When Mn in solid solution in hafnium monocarbide (Fm-3m) (chemical-potential range limited by precipitation of the pure elements or by vacancies forming spontaneously, without other compounds as competing phases) is calculated with PBEsol on r2SCAN geometries (remark: the same calculation in r2SCAN missed its lab check; this route is in doubt), the Q (V_Hf mechanism, equilibrium, Hf-rich, from the most stable site) is 11.88 eV and the Q (V_Hf mechanism, equilibrium, C-rich, from the most stable site) is 10.66 eV.